crystal  space group  system  theory  electron work function [eV]
(010) orthorhombic Pd3Au6Sn surface  Cmmm  -  r2SCAN+rVV10  5.16
KCuPtS3  Cmcm  (011) surface  r²SCAN  5.12
(411) cubic Re3As7 surface  Im-3m  -  r2SCAN+rVV10  4.85
(20-3) monoclinic Sb8Te surface  C2/m  -  r2SCAN+rVV10  4.33
(110) tetragonal Hf9Pd4Au surface  P4/mmm  -  r²SCAN  3.89
(11-22) hexagonal Y3ZrTiSn3 surface  P-6c2  -  r²SCAN  3.62
(001) tetragonal ZrNiSi2 surface  P4/nmm  -  r²SCAN  5.01
(312) tetragonal Pd4AuHg3 surface  P4/mmm  -  r²SCAN  4.60
(11-22) hexagonal Lu5Si3C surface  P6_3/mcm  -  r²SCAN  3.37
(110) cubic HfZrRu2 surface  Fm-3m  -  r²SCAN  4.27
(041) orthorhombic Sr5NiCu4 surface  Cmcm  non-spin-polarized  r²SCAN  2.43
Li2CuGa4  P4/mmm  (110) surface  r²SCAN  3.93
(10-13) trigonal Gd2C surface  P-3m1  -  r²SCAN  2.96
AgCO3  Cmcm  (110) surface  r²SCAN  6.59
(041) orthorhombic HfTi2Al surface  Cmcm  -  r²SCAN  4.06
(210) orthorhombic Cu2NiSi surface  Cmce  non-spin-polarized  r²SCAN  4.91
ScPt5Ge  P4/mmm  (113) surface  r²SCAN  5.05
(112) tetragonal PtTlPb surface  P4/nmm  -  r2SCAN+rVV10  4.19
(0001) rhombohedral Ta2CBi2 surface  R-3m  -  r2SCAN+rVV10  3.94
(10-10) hexagonal MgRh2Ga surface  P6_3/mmc  -  r²SCAN  4.22
(111) orthorhombic BaIrAs2 surface  Cmcm  -  GGA-PBEsol  3.76
(110) tetragonal Nb4SiS4 surface  I4/mcm  -  GGA-PBEsol  5.43
(0001) rhombohedral Zr2Fe3Pd surface  R-3m  -  r²SCAN  3.35
(0001) rhombohedral LiGaNb2Se4Cl3 surface  R3  -  r2SCAN+rVV10  5.76